Simulation summary

SiH3SiH2 adsorbed on the Ir(111) surface precovered with 11.6 × 10^14 F atoms/cm², 1.03 nm² cell | rev-vdW-DF2 (remark: a bond is so stretched that an adsorbate may be little more than its pieces) | net Bader charge of the adsorbate 1.28 e | work function shift upon adsorption -1.27 eV | upper end of the adsorbate's harmonic vibrational spectrum 2233 cm^-1
CCN adsorbed on Si-terminated Mo3Si(110) | rev-vdW-DF2 | net Bader charge of the adsorbate -1.88 e | adsorption-induced work function change at a coverage of one adsorbate per 1.35 nm² 0.21 eV | upper end of the adsorbate's harmonic vibrational spectrum 1860 cm^-1